Simulation summary

We ran PBE+D3(BJ) on a two-dimensional structure of As1 Bi1 Se2 Te1 (two layers, parallel, Te over Se) (remark: doubtful) and found that its E$_{vac}$ − E$_{VBM}$ is 5.61 eV.
When a sheet of MoSeTe (two layers, parallel, Te over Se) is calculated with HSE06@PBE (remark: doubtful), the E$_{vac}$ − E$_{VBM}$ is 5.60 eV.
We ran revPBE+D3(BJ)-ATM on a two-dimensional structure of Se1 Te2 Y2 (two layers, parallel, Te over Y) and found that its E$_{vac}$ − E$_{VBM}$ is 5.56 eV.
We ran rev-vdW-DF2 on a sheet of WO2 (two layers, parallel, O over a hollow) and found that its E$_{vac}$ − E$_{VBM}$ is 6.48 eV.
When a two-dimensional structure of indium monosulfide (InS) (two layers, turned 180°, S over S) is calculated with HSE06@PBE, the E$_{vac}$ − E$_{VBM}$ is 6.69 eV.
When a two-dimensional structure of Pb1 Sb2 Te4 (two layers, parallel, Te over a deeper Te) is calculated with PBE, the E$_{vac}$ − E$_{VBM}$ is 4.75 eV.
When a two-dimensional structure of tin disulfide (SnS$_{2}$) (two layers, parallel, S over S) is calculated with HSE06@PBE, the E$_{vac}$ − E$_{VBM}$ is 7.30 eV.
We ran rev-vdW-DF2 on a two-dimensional structure of Bi1 Sb1 Se3 and found that its E$_{vac}$ − E$_{VBM}$ is 5.85 eV.
We ran HSE06@PBE on a sheet of In2SeS (two layers, parallel, Se over a hollow) (remark: doubtful) and found that its E$_{vac}$ − E$_{VBM}$ is 6.48 eV.
When a two-dimensional structure of Bi2 Se2 Te1 is calculated with HSE06@PBE, the E$_{vac}$ − E$_{VBM}$ is 6.22 eV.
We ran PBEsol+D3 on a two-dimensional structure of cadmium chloride (CdCl$_{2}$) (two layers, turned 180°, Cl over a deeper Cl) and found that its E$_{vac}$ − E$_{VBM}$ is 8.05 eV.
When a two-dimensional structure of bismuth selenide (Bi$_{2}$Se$_{3}$) (two layers, turned 180°, Se over Se) is calculated with HSE06, the E$_{vac}$ − E$_{VBM}$ is 6.08 eV.
We ran HSE06@PBE on a sheet of WTe2 (two layers, parallel, Te over W) (remark: doubtful) and found that its E$_{vac}$ − E$_{VBM}$ is 4.71 eV.
We ran LDA on a two-dimensional structure of Bi1 Ge2 Sb1 Se5 (two layers, parallel, Se over Sb) (remark: doubtful) and found that its E$_{vac}$ − E$_{VBM}$ is 5.38 eV.
We ran rev-vdW-DF2 on a sheet of WS2 (two layers, parallel, S over W) (remark: doubtful) and found that its E$_{vac}$ − E$_{VBM}$ is 5.47 eV.
When a two-dimensional structure of Bi1 Sb1 Sn1 Te4 (two layers, parallel, Te over a deeper Te) is calculated with PW91, the E$_{vac}$ − E$_{VBM}$ is 4.86 eV.